{"compound": "MoHCp(CO)3 adsorbed on Mo(110)", "method": "rev-vdW-DF2", "remark": "some starts fell apart, so it may be short-lived", "longest carbon-oxygen bond length in the adsorbate [Å]": 1.36, "d(Mo–H) in the adsorbate [Å]": 1.92}